{"formula": "hydroxylated rutile SnO2(110) (OH_t 4.7 nm⁻², OH_br 4.7 nm⁻²)", "case": "surface Sn atom (bonded to 5 O, and to O of the adsorbate; 1.9 Å below the adsorbate-free surface's top heavy atom) beside the adsorbed product of the step OH* + H2O2 → OOH* + H2O, coverage 0.78 per nm²", "xc": "r2SCAN+rVV10", "remark": "the product may have lower forms", "Sn-O bond length (min) [Å]": 2.06, "maximum Sn–O bond length [Å]": 2.09, "Sn–O bond length to the adsorbate [Å]": 2.05}
{"formula": "amorphous indium gallium oxide with an atomic In:Ga ratio of 3:1", "case": "In atom (bonded to 6 O; 3.79 Å from the defect) at an O vacancy (charge 0; the missing O was bonded to 2 In and 2 Ga; nearest metals Ga at 1.7 Å, In at 2.3 Å, Ga at 2.4 Å, In at 2.5 Å and Ga at 3.5 Å)", "xc": "HSE06 on r2SCAN geometries", "remark": "such values missed their lab check, which had only other elements; a learned potential made the glass; the structure isn't a minimum in HSE06; it may ionize in a larger cell", "¹¹⁵In quadrupolar coupling constant C_Q [MHz]": 69}